* gas-phase reaction HfCp2Cl2 + cyclo[NHSiH2NHSiH2] → Hf(cyclo[NSiH2NHSiH2])CpCl2 + CpH, second reactant: a molecular model of a silazane ring of two Si; surface modeled: silicon nitride: PW6B95-D3(BJ)//ωB97X-D3(BJ) (remark: not checked against measurements; a structure keeps a stray imaginary mode) enthalpy of reaction at 298 K 51.1 kJ/mol
* the gas-phase reaction GeH3(NiPr2) → GeH3(NHiPr) + propene: PBE0-D3(BJ) (remark: not checked against measurements) reaction enthalpy at 298 K 70.0 kJ/mol, entropy of reaction, ΔS_rxn (T = 298 K, P = 1 bar) 187 J/(mol K)
* gas-phase reaction Si(NHiPr)(NMe2)3 → Si(NH2)(NMe2)3 + propene: ωB97M(2)//PBE0-D3(BJ) (remark: not checked against measurements) reaction enthalpy at 298 K 72.9 kJ/mol
* gas-phase reaction SiH3(NiPr2) + HF → SiH3F + HNiPr2: r2SCAN-D4//PBE0-D3(BJ) (remark: not checked against measurements) reaction enthalpy at 298 K -90.7 kJ/mol